DFT results

LaIrSi3 (I4mm), +2% biaxial strain in the (001) plane / PET-OMat-S (machine-learned potential) / energy relative to the unstrained cell 8.436 meV/atom / mean in-plane stress, positive in tension 3.654 GPa
NaZnSb (P4/nmm), +2% biaxial strain in (001), no Poisson relaxation / PBEsol (remark: doubtful) / energy relative to the unstrained cell 5.095 meV/atom
Pd (Fm-3m), -3% biaxial strain in the (001) plane, other dimensions held / PET-OMat-S (machine-learned potential) / energy relative to the unstrained cell 31.07 meV/atom / mean in-plane stress, positive in tension -11.83 GPa
zinc-blende AlAs (F-43m), +1.6% uniaxial strain along [001], other dimensions held / GFN1-xTB (tight binding) / energy relative to the unstrained cell 1.439 meV/atom / uniaxial stress, positive in tension 1.364 GPa
fcc Pt, uniaxial strain ε = +4.5% along [110] / GFN1-xTB (tight binding) / energy relative to the unstrained cell -8.737 meV/atom / uniaxial stress, positive in tension -2.281 GPa
AlB$_{2}$P$_{2}$As (I$\bar{4}$m2), uniaxial strain ε = +0.5% along [001] / LDA / energy relative to the unstrained cell 0.254 meV/atom / uniaxial stress, positive in tension 1.113 GPa
K2Te (Fm-3m), +2% uniaxial strain along [001], other dimensions held / r²SCAN / energy relative to the unstrained cell 1.256 meV/atom / uniaxial stress, positive in tension 0.473 GPa
2H-SiC (P6$_{3}$mc), uniaxial strain ε = +2.4% along [0001] / Vashishta (force field) / energy relative to the unstrained cell 5.887 meV/atom / uniaxial stress, positive in tension 8.283 GPa
B3 BeSe, uniaxial strain ε = +0.75% along [111] / LDA / energy relative to the unstrained cell 0.395 meV/atom / uniaxial stress, positive in tension 1.225 GPa
antiperovskite Sr$_{3}$NSb (Pm$\bar{3}$m), +2.4% biaxial strain in (111), no Poisson relaxation / PET-OMAD-S+D3(BJ) (machine-learned potential) / energy relative to the unstrained cell 11.62 meV/atom / mean in-plane stress, positive in tension 2.840 GPa
zinc blende ZnS, uniaxial strain ε = -1.6% along [111] / PET-OMAD-S (machine-learned potential) / energy relative to the unstrained cell 1.796 meV/atom / uniaxial stress, positive in tension -1.869 GPa
cuprite (Cu$_{2}$O), +0.5% biaxial strain parallel to (001) / PET-OMAD-S (machine-learned potential) / energy relative to the unstrained cell 0.012 meV/atom / mean in-plane stress, positive in tension 0.019 GPa
B4 ZnO, -1.5% biaxial strain in (0001), no Poisson relaxation / Tersoff (force field) / energy relative to the unstrained cell 5.607 meV/atom / mean in-plane stress, positive in tension -5.239 GPa
zinc-blende CdTe (F-43m), -0.5% biaxial strain in the (001) plane / bond-order (force field) / energy relative to the unstrained cell 0.257 meV/atom / mean in-plane stress, positive in tension -0.243 GPa
MgZnO$_{2}$ (P$\bar{4}$m2), +0.8% biaxial strain parallel to (100) / rigid-ion Morse (force field) / energy relative to the unstrained cell 0.975 meV/atom / mean in-plane stress, positive in tension 1.655 GPa
BN (F-43m), -3% uniaxial strain along [110] / non-SCC DFTB (tight binding) / energy relative to the unstrained cell 13.07 meV/atom / uniaxial stress, positive in tension -23.02 GPa